Computed values

We ran optPBE-vdW on Sn substituting for Al in Ta2AlC MAX phase (space group P63/mmc) (1 in 8) and found that its near-Fermi-level density of states (DOS, window half-width ≈ 0.4 eV) is 0.341 states/eV per atom.
We ran GGA-PBEsol on BiCuCa (space group P4/nmm) and found that its near-Fermi-level density of states (DOS, window half-width ≈ 0.4 eV) is 0.169 states/eV per atom.
We ran OFR2 on Al substituting for Cr (Al_Cr) in VMoCr2N4 (space group P-6m2) (Al doping level: 25%) and found that its near-Fermi-level density of states (DOS, window half-width ≈ 0.4 eV) is 0.430 states/eV per atom.
When Al6W4Ta (space group Amm2) is calculated with GGA-PBEsol, the near-Fermi-level density of states (DOS, window half-width ≈ 0.4 eV) is 0.511 states/eV per atom.
When a neutral missing Cu atom (VCu) in Cu2CaSr2 (space group P4/mbm) (30-atom supercell) is calculated with GGA-PBEsol, the near-Fermi-level density of states (DOS, window half-width ≈ 0.4 eV) is 0.669 states/eV per atom.
When S substituting for O (SO) (site 1 of 3) in WPO5 (space group C2/c) (sublattice concentration 1/20) is calculated with r²SCAN, the near-Fermi-level density of states (DOS, window half-width ≈ 0.4 eV) is 0.320 states/eV per atom.
When Ni substituting for Pd in Ca2PtPd (space group Fm-3m) (1 in 8) is calculated with vdW-DF3-opt2, the near-Fermi-level density of states (DOS, window half-width ≈ 0.4 eV) is 0.313 states/eV per atom.
When a neutral Fe antisite on the Mn site (FeMn) in FeMnZrHf (space group F-43m) (32-atom supercell) is calculated with GGA-PBEsol, the near-Fermi-level density of states (DOS, window half-width ≈ 0.4 eV) is 0.956 states/eV per atom, the spin polarization around the Fermi energy is -16.99 %, the total spin moment ms of the cell is 2.368 Bohr magnetons and the max. atomic spin moment ms is 0.280 Bohr magnetons.
We ran HSE on Pt substituting for Ni (PtNi) (site 3 of 3) in Ni5Pd (space group P-3m1) (Pt doping level: 5%) and found that its near-Fermi-level density of states (DOS, window half-width ≈ 0.4 eV) is 0.356 states/eV per atom, its spin polarization around the Fermi energy is -29.31 %, its total spin moment ms of the cell is 19.6 Bohr magnetons and its max. atomic spin moment ms is 1.223 Bohr magnetons.
When PbTi8O9 (space group R3m) (dopants on nearby sites) is calculated with HISS, the near-Fermi-level density of states (DOS, window half-width ≈ 0.4 eV) is 0.203 states/eV per atom.
We ran GGA-PBEsol on As substituting for Sn (AsSn) (6-fold site) in Sn8AgAu6 (space group R-3) (sublattice concentration 1/16) and found that its near-Fermi-level density of states (DOS, window half-width ≈ 0.4 eV) is 0.404 states/eV per atom.
We ran r²SCAN+rVV10 on Pd14VSc (space group P4/mmm) and found that its near-Fermi-level density of states (DOS, window half-width ≈ 0.4 eV) is 1.073 states/eV per atom, its spin polarization around the Fermi energy is 16.66 % and its max. atomic spin moment ms is 1.680 Bohr magnetons.
We ran r²SCAN on Cd substituting for Fe (CdFe) (next to 8 Fe) in Fe11Si5 (space group Pm-3m) (sublattice concentration 1/22) and found that its near-Fermi-level density of states (DOS, window half-width ≈ 0.4 eV) is 0.723 states/eV per atom, its spin polarization around the Fermi energy is -40.76 %, its total spin moment ms of the cell is 42.8 Bohr magnetons and its max. atomic spin moment ms is 2.801 Bohr magnetons.
We ran SG4 on a neutral missing Mg atom (VMg) (14-fold site) in SnAg2PdMg4 (space group R-3m) (32-atom supercell) and found that its near-Fermi-level density of states (DOS, window half-width ≈ 0.4 eV) is 0.309 states/eV per atom.
When Ag9AuSn4 (space group P1) (far pair) is calculated with r²SCAN, the near-Fermi-level density of states (DOS, window half-width ≈ 0.4 eV) is 0.296 states/eV per atom and the E_int of the pair (< 0 for attraction) is 0.000 eV.
When Ga5AlSr4 (space group Amm2) is calculated with AM05, the near-Fermi-level density of states (DOS, window half-width ≈ 0.4 eV) is 0.610 states/eV per atom.